Calculated properties

Fr2KBr3 [P-3m1]; GGA-PBEsol; computed electronic band gap: 3.9 eV
Rb5K3S4 [Pm]; r²SCANh; computed electronic band gap: 3.2 eV
Zn3SnSe2STe [Cm]; mTASK; computed electronic band gap: 1.9 eV
Y2Sc3N5 [I4/mmm]; MGGAC; computed electronic band gap: 0.6 eV
Cu2NiSiS4 [I-42m]; r2SCAN meta-GGA (remark: not the ground state); computed electronic band gap: 0.0 eV
InPS3Se [P1], -1.5% uniaxial strain along [001]; HSE06 hybrid DFT; computed electronic band gap: 3.2 eV
ordered Mg0.75Zn0.25O [Pmm2], +1.5% (001) biaxial strain; HSE06 hybrid DFT; computed electronic band gap: 3.6 eV
Ti2Si5C7 [R3m]; B3LYP; computed electronic band gap: 2.3 eV
CsRbSr2Bi2 [P4mm]; HSE06 hybrid DFT; computed electronic band gap: 1.2 eV
PdTl2O2 [Cmc2_1]; HSE06 hybrid DFT (remark: doubtful: it relaxed to a cell whose proportions differ from the given one's by over 8%); computed electronic band gap: 1.2 eV
Al2PSb [R3m], on the lattice of Ga2PSb; GGA-PBEsol; computed electronic band gap: 0.3 eV
CdGeN2 [I-42d], +1.6% biaxial strain in the (001) plane; DD-r²SCANH; computed electronic band gap: 2.0 eV
FeP [I4_1md]; HSEsol; computed electronic band gap: 0.0 eV
SnGe5S2Te4 [Cm], uniaxial [100] strain of -2%; DFT-LDA (remark: doubtful: the cells may differ in a second way, such as a distortion that only some of them made, so their differences needn't come from the stated change); computed electronic band gap: 0.2 eV
ordered ZnTe0.75Se0.25 [P-43m]; r²SCAN+D3(BJ)-ATM; computed electronic band gap: 1.6 eV
Sn2SiGe3 [Cm]; HSE06 hybrid DFT; computed electronic band gap: 0.4 eV
AlRbCs2F6 [Fm-3m]; DD-RSH-CAM; computed electronic band gap: 13.0 eV
InYLaGe [Amm2]; HSE06 hybrid DFT; computed electronic band gap: 0.0 eV
InAl2N3 [P3m1], at 3 GPa; MS2; computed electronic band gap: 1.3 eV
KIBr2 [R-3m]; DD-RSH-CAM; computed electronic band gap: 4.5 eV
Mn3MgSeSTe2 [Pm]; HSEsol (remark: not the ground state); computed electronic band gap: 1.5 eV
GaCo2Ge [Fm-3m], +4.5% (001) biaxial strain; HSE06 hybrid DFT; computed electronic band gap: 0.0 eV
SnMgPSb [I2_12_12_1], keeping the MgSnPAs lattice; OFR2; computed electronic band gap: 0.7 eV
SnHfTi2 [Cmcm], keeping the Ti2TaSn lattice; DFT-LDA; computed electronic band gap: 0.0 eV